First-principles data

clean (110) surface of RuAl, O atom (bonded to Mo, and to Al and Ru of the surface) of intact adsorbed MoO2Cl2, adsorption density 1.00 nm⁻² by r2SCAN on r2SCAN+rVV10 geometries (remark: partly dissociated, with a bond stretched by over 18%; at best metastable, as a reacted form is lower) -> ground-state QTAIM charge of O -1.21 e, q<sub>Bader</sub>(O) with the core hole (hole charge included) -0.81 e, screening electrons gained by the adsorbate with the core hole (Bader count, which overstates charge transfer) 0.71
monoclinic HfO2 (P21/c), Ca on Hf's site, charge -2 by DFT-r2SCAN -> O Bader charge averaged over 2 atoms located 2.2 Å from the center of the defect -1.28 e, Bader charge of one O atom 2.3 Å from the defect center (lower value of the 2 types at that distance) -1.34 e, q<sub>Bader</sub>(O) for one atom 2.3 Å from the defect center (higher of 2 distinct values at this distance) -1.28 e, O Bader charge averaged over 3 atoms located 2.4 Å from the center of the defect -1.35 e, Bader charge on a single Hf atom at 3.3 Å from the defect centre 2.63 e, Hf Bader charge averaged over 5 atoms located 3.4 Å from the center of the defect 2.64 e
copper (Fm-3m), (111) cleavage with O occupying interstitial sites on the fracture plane, O at the cleaved surface after relaxation, O areal density 4.52 nm⁻², i.e. 1 per 4 in-plane primitive cells, uncharged cell, interlayer spacing 2.06 Å at the cut by DFT-r2SCAN -> partial charge on oxygen from Bader analysis -0.96 e, nearest O–Cu separation 1.858 angstrom, vertical position of O with respect to the outermost host atom (positive outward) 1.08 angstrom
wurtzite beryllia, fluorine–vacancy defect pair (F<sub>O</sub>–V<sub>O</sub>), in the q = +1 charge state by DFT-r2SCAN -> Bader charge on a single O atom at 3.3 Å from the defect centre -1.72 e, Bader charge on a single O atom at 3.4 Å from the defect centre -1.74 e, O Bader charge averaged over 2 atoms located 3.8 Å from the center of the defect -1.72 e
α-cristobalite SiO2(101) with 4.9 single silanols per nm², surface O atom (bonded to Si, and to Hf of the adsorbate; 0.3 Å below the adsorbate-free surface's top heavy atom) beside the adsorbed product of the step O-HfCl3* + HCOOH → O-HfCl2(O2CH)* + HCl (earlier: HfCl4 binds at O-H and loses Cl as HCl), coverage 0.61 per nm² by r2SCAN on r2SCAN+rVV10 geometries (remark: the product may have lower forms) -> ground-state QTAIM charge of O -1.43 e, q<sub>Bader</sub>(O) with the core hole (hole charge included) -0.82 e
clean (111) facet of bixbyite-structured Y<sub>2</sub>O<sub>3</sub>, O atom (in C2H3O2; bonded to C, and to Y of the surface) of reacted acetic acid (split into C2H3O2 (on Y) and H (on O)), adsorption density 0.52 nm⁻² by r2SCAN on r2SCAN+rVV10 geometries (remark: other products may be lower) -> ground-state QTAIM charge of O -1.28 e, q<sub>Bader</sub>(O) with the core hole (hole charge included) -0.73 e, screening electrons gained by the adsorbate with the core hole (Bader count, which overstates charge transfer) 0.15
bare, unpassivated amorphous InGaZnO<sub>4</sub>, O atom (bonded to 2 H, and to Zn of the surface; donating an H bond to O) of intact adsorbed H2O, adsorption density 0.86 nm⁻² by r2SCAN on r2SCAN+rVV10 geometries (remark: one small patch, and a learned potential made the glass; at best metastable, as a reacted form is lower) -> ground-state QTAIM charge of O -1.29 e, q<sub>Bader</sub>(O) with the core hole (hole charge included) -0.79 e, screening electrons gained by the adsorbate with the core hole (Bader count, which overstates charge transfer) 0.24
O-covered Ir(111) (0.25 ML, fcc sites, 2×2), O atom (bonded to 3 Ir of the surface) of reacted N2O (split into N2 (on Ir) and O (on Ir)), adsorption density 0.98 nm⁻² by r2SCAN on r2SCAN+rVV10 geometries (remark: other products may be lower) -> ground-state QTAIM charge of O -0.73 e, q<sub>Bader</sub>(O) with the core hole (hole charge included) -0.61 e, screening electrons gained by the adsorbate with the core hole (Bader count, which overstates charge transfer) 0.90
HfZrO4 (Pc), Sb on Hf's site, polar orthorhombic phase, Hf and Zr in alternate (001) planes, charge -1 by DFT-r2SCAN -> O Bader charge averaged over 3 atoms located 2.1 Å from the center of the defect -1.33 e, Bader charge on a single O atom at 2.3 Å from the defect centre -1.32 e, Bader charge on a single O atom at 2.4 Å from the defect centre -1.32 e, O Bader charge averaged over 2 atoms located 2.6 Å from the center of the defect -1.31 e, Bader charge on a single O atom at 3.2 Å from the defect centre -1.33 e, Bader charge on a single Zr atom at 3.4 Å from the defect centre 2.66 e
Ru<sub>2</sub>Al<sub>3</sub> (I4/mmm), V_Al–O complex, the lowest of the inequivalent Al sites, O next to 4 Al and 1 Ru, one Ru atom moved from its own site to a site of Al by DFT-r2SCAN -> partial charge on oxygen from Bader analysis -1.76 e, oxygen atomic volume V from Bader partitioning 11.9 Å^3
amorphous Al2O3 with 7.2 OH per nm², surface O atom (bonded to 2 Al; accepting an H bond from N; 2.4 Å below the adsorbate-free surface's top heavy atom) beside reacted W(NtBu)2(NMe2)2 (turned into C12H31N4W (with H from the slab, on O)), coverage 0.45 per nm² by r2SCAN on r2SCAN+rVV10 geometries (remark: one small patch, and a learned potential made the glass; the surface is metastable, as it has a lower form; other products may be lower) -> ground-state QTAIM charge of O -1.62 e, q<sub>Bader</sub>(O) with the core hole (hole charge included) -0.92 e
tetragonal strontium titanium oxide (I4/mcm), vacancy on the oxygen sublattice (V<sub>O</sub>), charge +2, on the O site with 2 Ti at 1.96 Å and 4 Sr at 2.76 Å by DFT-r2SCAN -> Bader charge on a single O atom at 5.5 Å from the defect centre -1.28 e